Formula & Symmetry & Case & Functional & Work function Φ [eV] \\
\hline
B19 WIr & Pmma & (001) surface, 19.2 Å film & PBEsol & 5.2 \\